Calculated properties

Within PET-OMAD-S+D3(BJ) (machine-learned potential), KLi2As in Pmmn is found to have a ΔH_f of -0.62 eV atom⁻¹.